formula & system & method & remark & result \\
\hline
bare amorphous InGaZnO4 & surface O atom (bonded to Ga, Zn and In, and to Mo of the adsorbate; 1.9 Å below the adsorbate-free surface's top heavy atom) beside intact adsorbed MoO2Cl2, coverage 0.86 per nm² & PBEsol ΔSCF on r2SCAN+rVV10 geometries & its lab check passed, but had no case like this; one small patch, and a learned potential made the glass; partly dissociated, with a bond stretched by over 18%; at best metastable, as a reacted form is lower & O 1s XPS binding energy referred to the vacuum level of the surface before adsorption and calibrated to a single measured peak 536.38 eV; ΔEB(O 1s) relative to the substrate line 0.30 eV \\
α-cristobalite SiO2(101) with 4.9 single silanols per nm² & etch step (*O)2SiF2 + HF(g) → (*O)SiF3 + *OH (HF breaking the Si-O back bond, with a neighbouring group of the surface as the proton's relay; once the site has reacted with 1 HF), 1.63 nm² cell & rev-vdW-DF2//r2SCAN+rVV10 & not checked against measurements & energy of adsorption before the reaction step (negative if bound) -0.55 eV; energy of the product relative to the separated reactants -0.42 eV \\